Simulation summary

Calculations on BaIn2O4 (P21/c) with DFT (LDA) yield an E_form of -2.19 eV per atom.